Calculated properties

r²SCAN on r²SCAN+rVV10 geometries predicts that a Zr atom (bonded to 4 Cl, and to 2 F of the surface) of intact adsorbed ZrCl4 on AlN(0001) slab with three F adatoms per four first-layer Al atoms (adsorbate coverage of 1.00 per nm²) (remark: the slab has an unscreened polarization field; a bond of the surface opens) has a Bader charge of Zr (ground state) of 2.51 e, a Bader charge of Zr (with the core hole, counting its charge) of 2.46 e and an adsorbate's gain of Bader electrons with the core hole (which overstates the charge transfer) of 0.22.
r²SCAN on r²SCAN+rVV10 geometries gives a surface Zr atom (bonded to 6 O, and to F of the adsorbate; 1.3 Å below the adsorbate-free surface's top heavy atom) beside reacted SiMe3F (split into C3H9Si (on O) and F (on Zr)) on bare, unpassivated (-111) surface of the monoclinic polymorph of ZrO2 (adsorbate coverage of 0.75 per nm²) (remark: other products may be lower) a Bader charge of Zr (ground state) of 2.67 e and a Bader charge of Zr (with the core hole, counting its charge) of 2.73 e.
DFT (r2SCAN) gives Zr substituting for Ni in amorphous Ni55W45 (site-averaged) (remark: a learned potential made the glass) a Bader charge of Zr of 1.41 e, a Bader volume of Zr of 12.2 Å³, a magnetic moment of Zr of 0 μB and a distance from Zr to its nearest atom of 2.43 Å.
DFT (r2SCAN) predicts that a tungsten-for-hafnium substitution next to a lanthanum-for-hafnium substitution in ordered Hf0.5Zr0.5O2 (Pc, #7) (polar o-phase, (001) planes stacked Hf/Zr/Hf/Zr, q = +1) has a Bader charge of Zr (one atom 4.6 Å from the defect's centre) of 2.68 e and a Bader charge of O (one atom 5.2 Å from the defect's centre) of -1.33 e.